formula; space group; case; functional; result
tetragonal SrB2C2; I4/mcm, tetragonal; -; r2SCAN, of the electrons alone, at long wavelengths; "birefringence 1.093; refractive index 3.420"
monoclinic NH4In2Br3; P2, monoclinic; -; DFT-r2SCAN; volume 19.7 Å³ per atom
GaAlSb2; P3m1; start: r²SCAN; derived from G₀W₀@r2SCAN; computed mismatch between the G0W0 gap and 0.95 eV 0.06 eV
hexagonal Cd5Sr; P6/mmm, hexagonal; -; DFT-r2SCAN; volume 25.0 Å³ per atom
trigonal WLiK2Sb3O12; P312, trigonal; -; DFT-r2SCAN; "density 4.67 g/cm³; energy above competing phases 48 meV/atom; cohesive energy 4.68 eV/atom"
HfPI; Pmmn; -; r2SCAN+D4, averaged at 300 K; mean hole mass 0.22 mₑ
rhombohedral AgLiGe2Cl6; R3, rhombohedral; -; DFT-r2SCAN; volume 27.3 Å³ per atom
BaMg2RhH8; Pmmm; -; DFT-r2SCAN; net moment 0.00 μB per atom